Computed values

With r²SCAN+rVV10, we obtain for single-layer NbOCl$_2$ with the NbOI$_2$-type structure (at +2% strain along the metal-oxygen chain axis with the other axis held, relaxed from a polar start) (remark: not checked against measurements) a 2D stress along the metal-oxygen chain axis (positive if tensile) of 1.98 N/m and a 2D stress along the halogen-bridged axis (positive if tensile) of 0.11 N/m.
Calculations on single-layer NbOBr$_2$ with the NbOI$_2$-type structure (at +4% strain along the metal-oxygen chain axis with the other axis held, relaxed from a polar start) with r²SCAN+rVV10 (remark: not checked against measurements) yield a 2D stress along the metal-oxygen chain axis (positive if tensile) of 3.13 N/m and a 2D stress along the halogen-bridged axis (positive if tensile) of 0.21 N/m.